We ran HSE06 on Zn2Mn3O8 (space group P63mc) and found that its calculated band gap is 3.0 eV.

We ran r²SCAN+rVV10 on Bi2O2(SO4) (space group C2/c) and found that its ρ is 7.80 g/cm³, its E_compound − E_competing phases is -60 meV per atom and its cohesive energy per atom is 4.36 eV/atom.

We ran r2SCAN on LaPdAu (010) (space group Cmcm) and found that its specific surface energy is 1.1 J/m2.

When CaY6S8 (space group Fm-3m) is calculated with r2SCAN, the elastic shear modulus is 53 GPa and the Young's modulus E is 131 GPa.

We ran r2SCAN on Sr2ZnMoO6 (space group Fm-3m) (no spin) and found that its incompressibility is 152 GPa.

We ran r2SCAN on Re3Co (space group P6_3/mmc) and found that its ρ is 18.93 g/cm³, its E_compound − E_competing phases is -9 meV per atom, its cohesive energy per atom is 6.85 eV/atom and its electronic density of states at the Fermi level N(EF) is 0.68 per eV per atom.

When BaGdSb (space group I4/mmm) is calculated with r2SCAN, the incompressibility is 37 GPa.

We ran an optimally tuned hybrid with spin-orbit coupling on BaBe(PO4)F (space group Cc) and found that its calculated band gap is 10.1 eV.

When Ti4FeSb2 (space group I4/mcm) is calculated with r2SCAN, the ρ is 6.26 g/cm³, the E_compound − E_competing phases is 33 meV per atom, the cohesive energy per atom is 4.53 eV/atom and the electronic density of states at the Fermi level N(EF) is 0.56 per eV per atom.

When the (11-20) surface of PbSiF6 (space group R-3m) is calculated with r2SCAN, the ionization energy is 9.6 eV.

When RuO2 (space group P4_2/mnm) is calculated with r2SCAN, the formation energy from the elements is -1.2 eV/atom. In the lab, it shows a formation enthalpy of -305 kJ/mol.

We ran r2SCAN on LiHP2O6 (space group C2/c) and found that its volume per atom is 12 Å³ per atom.